First-principles data

Compound; System; Theory; Remark; Calculated energy gap of the unreacted thin slab including surface states [eV]; Slab HOMO energy vs. vacuum before reaction [eV]; Energy of the slab's lowest unoccupied state relative to the vacuum level before reaction [eV]; Calculated E_gap (thin slab, incl. surface states, TS) [eV]; Calculated energy gap of the reacted thin slab including surface states once any gaseous product has left [eV]; Position of the slab's highest filled level on the vacuum scale following the reaction and release of any volatile product [eV]
α-cristobalite SiO2(101) with a single-silanol density of 4.9 nm⁻²; "reaction Y-O-H* + AlMe3 → Y-O-AlMe2* + CH4 (next cycle's ligand exchange; following O-H* + YCp3 → O-Y(C5H5)2* + CpH and then O-Y(C5H5)2* + H2O → O-Y(C5H5)(OH)* + CpH and then O-Y(C5H5)(OH)* + H2O → O-Y(OH)2* + CpH; the grafted Y is bonded to three O and one OH of the surface), 1.63 nm² cell"; HSE06-D3(BJ)//r²SCAN+rVV10; "a surface group had already gained or lost an atom, unlike in the equation; the starting fragment isn't quite the equation's"; 6.60; -7.75; -1.15; 5.67; 4.81; -6.35